Computed values

We ran DFT-r2SCAN on Bi$_5$O$_{12}$Pt$_2$ in C2/m, monoclinic and found that its G-modulus is 42 GPa and its modulus of elasticity in tension is 113 GPa. When GaGe$_3$HfSc in Amm2, orthorhombic is calculated with DFT-PBEsol, the G-modulus is 73 GPa and the modulus of elasticity in tension is 177 GPa. When AsGa$_7$O$_{28}$Si$_8$ in P1, triclinic is calculated with DFT-r2SCAN, the G-modulus is 64 GPa and the modulus of elasticity in tension is 163 GPa. When Cu$_5$Ga$_7$La in Imm2, orthorhombic is calculated with DFT-r2SCAN, the G-modulus is 55 GPa and the modulus of elasticity in tension is 140 GPa.